{"formula": "tetragonal ZnPbF6", "sg": "P4/mmm, tetragonal", "xc": "LDA", "remark": "doubtful", "D(E) averaged from about 0.2 eV below to about 0.2 eV above E_F [states/eV per atom]": 0.325}
{"formula": "PtGa2", "sg": "I4/mcm", "xc": "LDA (VWN)", "D(E) averaged from about 0.2 eV below to about 0.2 eV above E_F [states/eV per atom]": 0.394}
{"formula": "hexagonal ThSi2", "sg": "P6/mmm, hexagonal", "xc": "r2SCAN+SOC", "D(E) averaged from about 0.2 eV below to about 0.2 eV above E_F [states/eV per atom]": 0.459, "avg. Fermi velocity v_F [10⁵ m/s]": 6.501, "total-energy difference E − E_I41/amd [meV/atom]": -12.19}
{"formula": "cubic ZrC", "xc": "PBE", "D(E) averaged from about 0.2 eV below to about 0.2 eV above E_F [states/eV per atom]": 0.153, "avg. Fermi velocity v_F [10⁵ m/s]": 5.576}
{"formula": "cubic Ag", "sg": "Fm-3m, cubic", "xc": "PBE+D3(BJ)", "remark": "doubtful", "D(E) averaged from about 0.2 eV below to about 0.2 eV above E_F [states/eV per atom]": 0.256}
{"formula": "trigonal SiAl2", "sg": "P-3m1, trigonal", "xc": "vdW-DF2", "remark": "doubtful: the k-mesh, or the interpolation on it, may be too coarse", "D(E) averaged from about 0.2 eV below to about 0.2 eV above E_F [states/eV per atom]": 0.403}
{"formula": "Sb2TaNbTe8", "case": "2D sheet", "xc": "PBE", "D(E) averaged from about 0.2 eV below to about 0.2 eV above E_F [states/eV per atom]": 0.579}
{"formula": "hexagonal NiMoP2", "sg": "P6_3/mmc, hexagonal", "xc": "LDA", "D(E) averaged from about 0.2 eV below to about 0.2 eV above E_F [states/eV per atom]": 0.287}